In4Al3P2As5 (space group Cm), Sn_As center (site 1 of 5), 1 in 15 | vdW-DF3-opt2 (remark: doubtful: it includes the strain energy of another functional's geometry) | ΔE_sub: 1.89 eV
SrSn2Te3 (space group Pmc21), Ge_Sn center (6-fold site), 1 in 8 | hybrid DFT (HSE06) (remark: doubtful: it includes the strain energy of another functional's geometry) | ΔE_sub: 0.47 eV
Hf4ZnN3 (space group P63/mmc), F_N center (site 2 of 2), 1 in 18 | DFT (PBEsol) | ΔE_sub: 1.48 eV
Tl5Te2Br (space group I4/mcm), Cl substituting for Br, 1 in 4 | DFT (r2SCAN) | ΔE_sub: -0.11 eV
Rb3K2CuSb2 (space group R-3m), Ca_Rb center (next to 3 Cu, 4 K, 4 Rb and 3 Sb), 1 in 12 | r2SCAN+D3(BJ) | ΔE_sub: 0.63 eV
La4MnOSe6 (space group P63mc), Hf_La center (site 1 of 2), 1 in 8 | DFT (r2SCAN) | ΔE_sub: 3.42 eV
Ta2NbIr (space group P42/mmc), Ag_Ir center, 1 in 8 | r2SCAN+D3(BJ) | ΔE_sub: 3.10 eV
Nb13Pd3 (space group Amm2), Hf_Nb center (site 5 of 7), 1 in 26 | hybrid DFT (HSE06) | ΔE_sub: 0.10 eV
Ti3ZnC2 (space group P63/mmc), Mg_Ti center (3-fold site), 1 in 24 | DFT (PBEsol) | ΔE_sub: 2.20 eV
Zr3TiWSi3 (space group P-6c2), Hf_Ti center, 1 in 4 | BLYP (remark: doubtful: it includes the strain energy of another functional's geometry) | ΔE_sub: 0.32 eV
Pd2AuSi4 (space group R-3m), Ge_Si center (7-fold site), 1 in 28 | DFT (PBEsol) | ΔE_sub: 0.28 eV
La6CoZn2 (space group P-62m), Cd_Zn center, 1 in 6 | DFT (r2SCAN) | ΔE_sub: -0.21 eV
T′-La2CuO4 (space group I4/mmm), Ca_Cu center, 1 in 5 | SevenNet-0 (machine-learned potential) | ΔE_sub: -3.96 eV
Ga3Al2BAs6 (space group P1), Si substituting for Al (site 1 of 2), 1 in 4 | hybrid DFT (HSE06) | ΔE_sub: 2.04 eV
GeSi5 (space group P-6m2), As_Si center (site 2 of 5), 1 in 40 | DFT (r2SCAN) | ΔE_sub: 0.44 eV
Mg2ZrTiN4 (space group P2/m), Sc_Zr center, 1 in 4 | hybrid DFT (HSE06) (remark: doubtful: it includes the strain energy of another functional's geometry) | ΔE_sub: 1.53 eV
Hf2ZrTiN4 (space group P3m1), S substituting for N (next to 6 Hf), 1 in 16 | rev-vdW-DF2 (remark: doubtful: it includes the strain energy of another functional's geometry) | ΔE_sub: 2.95 eV
MgCd5HgTe7 (space group P1), I substituting for Te (site 5 of 7), 1 in 14 | MS-PBEl (remark: doubtful: it includes the strain energy of another functional's geometry) | ΔE_sub: 0.82 eV
AuAg5Zn6 (space group Cmmm), Ga_Zn center (next to 6 Ag and 2 Au), 1 in 18 | r2SCAN+SOC (remark: doubtful: it includes the strain energy of another functional's geometry) | ΔE_sub: 0.25 eV
Hf2Pt3Se5Te5 (space group Cm), Cl_Se center (site 1 of 5), 1 in 10 | rVV10 (remark: doubtful: it relaxed to a cell whose proportions differ from the given one's by over 8%) | ΔE_sub: -0.06 eV
zinc-blende InSb (space group F-43m), Bi substituting for Sb, 1 in 16 | vdW-DF3-opt1 | ΔE_sub: 0.29 eV
orthorhombic-II HfO2, Ca_Hf center, 1 in 16 | MACE-MPA-0 (machine-learned potential) | ΔE_sub: 5.54 eV
Sc10Sn3Sb3 (space group P31m), In_Sb center, 1 in 9 | DFT (LDA) (remark: doubtful: it includes the strain energy of another functional's geometry) | ΔE_sub: 1.34 eV
Ti3Pd (space group Pm-3n), Cu substituting for Pd, 1 in 8 | hybrid DFT (HSE06) | ΔE_sub: 1.46 eV
Hg2SnSiAs4 (space group I-4), Tl_Hg center (site 2 of 2), 1 in 8 | hybrid DFT (HSE06) (remark: doubtful: it includes the strain energy of another functional's geometry) | ΔE_sub: 0.64 eV
Ti2AlC MAX phase, Ru_Ti center, 1 in 16 | DFT (r2SCAN) | ΔE_sub: 1.33 eV
Ag3Cu3P2S8 (space group P1), Hg_Cu center (site 2 of 3), 1 in 6 | DFT (PBEsol) | ΔE_sub: 1.65 eV
SnSSe (space group F-43m), Cl substituting for S, 1 in 16 | PET-OMat-S (machine-learned potential) | ΔE_sub: -1.00 eV
Cu2ZnSiS4 (space group Pc), Sb substituting for Si, 1 in 4 | hybrid DFT (HSE06) (remark: doubtful: it includes the strain energy of another functional's geometry) | ΔE_sub: 2.88 eV
Mo3Cu4Al4 (space group Cm), Au substituting for Cu (site 4 of 4), 1 in 12 | DFT (r2SCAN) | ΔE_sub: 0.13 eV
Ti5C3Si2 (space group R-3m), Ta substituting for Ti (site 1 of 3), 1 in 20 | mBEEF (remark: doubtful: it includes the strain energy of another functional's geometry) | ΔE_sub: 0.34 eV
Sc3FeC3 (space group Cmcm), Pt_Fe center, 1 in 4 | hybrid DFT (HSE06) (remark: doubtful) | ΔE_sub: -0.23 eV